Q: What does r2SCAN give for O$_6$SbY$_3$ (space group R$\bar{3}$, #148)?
A: The ΔE$_f$ is -3.19 eV/atom.

Task: estimate the PET-OMAD-S+D3(BJ) (machine-learned potential) result for Cd6HgSe7 (space group R3m).
Answer: lowest zone-centre optic mode frequency (negative when imaginary) 15.16 cm-1